We ran PBEsol on HSE06 geometries on a substitutional Ag atom in elemental silicon (charge -2, spin 1/2, about C1 symmetry, nucleus: Si with 4 Si at 2.36 to 2.37 Å, 3.85 Å from the atom with the most spin) (remark: the isotropic part lacks core polarization) and found that its A_iso(²⁹Si) is -31.1 MHz and its ²⁹Si anisotropic HFCC A_aniso (A∥ = A_iso + 2A_aniso) is -3.06 MHz.